Calculated properties

[r2SCAN] ordered Ag₂ZnIn₀.₅Ga₀.₅ (Cmmm), uniaxial [001] strain of -0.75%: largest Zn–ligand distance in the first coordination shell = 2.936 Å, average lateral strain = 0.282 %
[HSE06] LaCaSi4 (P-3m1), on the lattice of SrCaSi4: calculated band gap = 0.00 eV
[r2SCAN] B₂Pt₃Y (P6/mmm): ΔHf = -0.62 eV atom⁻¹
[r2SCAN] ordered In₀.₂₅Ga₀.₇₅P₀.₇₅Sb₀.₂₅ (R3m): lowest optical-branch frequency at the BZ center (negative for an imaginary mode) = 45.71 1/cm
[revTPSS] MoRuIrO6 (P3m1): calculated band gap = 0.00 eV
[LDA] CrB-type scandium monosilicide: lowest optical-branch frequency at the BZ center (negative for an imaginary mode) = 190.0 1/cm
[ωB97X] half-Heusler GePtTi, pressure: 6 GPa: calculated Eg^dir = 6.917 eV
[HSE12s] ReSn₄ (I4/mmm): V/N = 24.6 Å³/atom